Simulation summary

1H-WS₂ monolayer, free-standing, with two side-by-side S vacancies in the upper S plane and one Li atom, at the transition state for passing through / r²SCAN+rVV10 / structural deformation energy of the sheet: 4.67 eV
lone antimony atom on a free-standing one-layer 1H-NbS₂ membrane with one missing S atom in the top face, at the transition state for passing through / rev-vdW-DF2 / structural deformation energy of the sheet: 5.02 eV
1H-WSe₂ monolayer, free-standing, with two side-by-side Se vacancies in the upper Se plane and one Al atom, at the transition state for passing through / r²SCAN+rVV10 / structural deformation energy of the sheet: 3.66 eV
one Ru atom on free-standing pristine monolayer 1T-TiS2, at the transition state for passing through / r²SCAN+rVV10 / structural deformation energy of the sheet: 3.95 eV
Fe adatom on a free-standing GaS monolayer containing a single top-layer S vacancy, at the transition state for passing through / r²SCAN+rVV10 / structural deformation energy of the sheet: 1.10 eV
one Ru atom on free-standing monolayer 1H-MoTe2 with O in place of one Te of the upper face, at the transition state for passing through / r²SCAN+rVV10 / structural deformation energy of the sheet: 2.06 eV
one W adatom on freestanding monolayer h-BN with a ring vacancy of six atoms whose 6 edge atoms each bear one H, at the transition state for passing through / r²SCAN+rVV10 (remark: the top is a crossing of two electronic states) / structural deformation energy of the sheet: 0.42 eV
Ni adatom on a free-standing 1T-ZrS₂ monolayer containing a single top-layer S vacancy, at the transition state for passing through / r²SCAN+rVV10 / structural deformation energy of the sheet: 0.48 eV
lone gallium atom on a free-standing one-layer 1T-PtS₂ membrane with two S vacancies, one in each face and as near each other as possible, at the transition state for passing through / r²SCAN+rVV10 / structural deformation energy of the sheet: 2.73 eV
one Re atom on free-standing monolayer h-BN with a divacancy, at the transition state for passing through / r²SCAN+rVV10 / structural deformation energy of the sheet: 1.77 eV
one Na atom on free-standing graphene with a single C vacancy whose 3 rim atoms are replaced by N, at the transition state for passing through / r²SCAN+rVV10 / structural deformation energy of the sheet: 2.80 eV
isolated magnesium atom on a free-standing hexagonal BN monolayer with a single nitrogen vacancy, at the transition state for passing through / r²SCAN+rVV10 / structural deformation energy of the sheet: 6.66 eV
one Fe atom on free-standing monolayer h-BN with a divacancy, at the transition state for passing through / r²SCAN+rVV10 / structural deformation energy of the sheet: 0.97 eV
one W atom adsorbed on a freestanding 1H-MoS₂ monolayer bearing one upper-surface V_S, at 2% biaxial tension, at the transition state for passing through / r²SCAN+rVV10 / structural deformation energy of the sheet: 6.69 eV
lone strontium atom on a free-standing one-layer 1T-SnS₂ membrane with two S vacancies, one in each face and as near each other as possible, at the transition state for passing through / r²SCAN+rVV10 / structural deformation energy of the sheet: 2.34 eV
single Ir adatom on free-standing pristine monolayer h-BN under 6% biaxial tensile strain, at the transition state for passing through / r²SCAN+rVV10 / structural deformation energy of the sheet: 8.26 eV
one Ru atom on free-standing pristine monolayer 1H-NbS2, at the transition state for passing through / rev-vdW-DF2 / structural deformation energy of the sheet: 4.81 eV
Rh adatom on free-standing 1T-phase PtSe₂ monolayer with a single Pt monovacancy, at the transition state for passing through / r²SCAN+rVV10 / structural deformation energy of the sheet: 2.89 eV
one In atom on free-standing pristine monolayer GaSe, at the transition state for passing through / r²SCAN+rVV10 / structural deformation energy of the sheet: 3.37 eV
lone tin atom on a free-standing one-layer 1H-WSe₂ membrane with one missing Se atom in the top face, at the transition state for passing through / r²SCAN+rVV10 / structural deformation energy of the sheet: 7.04 eV
one Hf atom on free-standing pristine monolayer InSe, at the transition state for passing through / r²SCAN+rVV10 / structural deformation energy of the sheet: 4.11 eV
Nb adatom on a free-standing 1T-PtSe₂ monolayer containing a single top-layer Se vacancy, at the transition state for passing through / r²SCAN+rVV10 / structural deformation energy of the sheet: 1.08 eV
lone Au adatom on a suspended h-BN sheet, one layer thick, with a tetravacancy of one N and its three neighbours, its 6 edge atoms replaced by O, at the transition state for passing through / r²SCAN+rVV10 / structural deformation energy of the sheet: 0.20 eV
one Pt atom on free-standing monolayer 1H-MoS2 with a 21.8° tilt boundary of pentagons and heptagons, with S-S bonds, at the transition state for passing through / r²SCAN+rVV10 / structural deformation energy of the sheet: 1.96 eV
one Sb atom on free-standing monolayer 1H-MoS2 with O in place of one S of the upper face, at the transition state for passing through / r²SCAN+rVV10 / structural deformation energy of the sheet: 7.77 eV
V adatom on a free-standing 1T-ZrS₂ monolayer containing a single top-layer S vacancy, at the transition state for passing through / r²SCAN+rVV10 / structural deformation energy of the sheet: 3.19 eV
one Ru atom on free-standing pristine monolayer 1T-HfS2, at the transition state for passing through / r²SCAN+rVV10 / structural deformation energy of the sheet: 3.48 eV
one Cr atom on free-standing monolayer 1T-PtS2 with one S vacancy in the upper face, at the transition state for passing through / r²SCAN+rVV10 / structural deformation energy of the sheet: 3.13 eV
Y adatom on free-standing 1T-phase PtSe₂ monolayer with a single Pt monovacancy, at the transition state for passing through / r²SCAN+rVV10 / structural deformation energy of the sheet: 3.91 eV
lone tungsten atom on a free-standing one-layer 1H-WSe₂ membrane with a small pore of two neighbouring missing Se columns, at the transition state for passing through / r²SCAN+rVV10 / structural deformation energy of the sheet: 2.85 eV
one Kr atom on free-standing graphene with a six-atom hole (one ring), at the transition state for passing through / r²SCAN+rVV10 / energy penalty for distortion of the host sheet: 0.02 eV / total spin moment Ms: 0.00 μ_B / size of the largest atomic moment that opposes the main one (in its PAW sphere): 0.59 μB / size of the largest atomic moment (in its PAW sphere): 0.59 μB
one Ti atom on a free-standing 1H-WS₂ monolayer with a top-bottom S vacancy pair at the closest possible separation, at the transition state for passing through / r²SCAN+rVV10 / structural deformation energy of the sheet: 5.84 eV